Computed values

When an O atom (bonded to 2 In and 1 Zn; 3.50 Å from the defect) at an O vacancy (charge 0; the missing O was bonded to 2 In and 1 Ga; nearest metals Ga at 1.2 Å, In at 1.8 Å, In at 2.6 Å, Ga at 3.3 Å and Zn at 3.6 Å) in low-density a-InGaZnO4 (ρ = 5.53 g/cm³) is calculated with DFT-r2SCAN (remark: such values missed their lab check; a learned potential made the glass), the ¹⁷O QCC (C_Q) is 4.04 MHz and the quadrupolar asymmetry parameter η_Q is 0.19.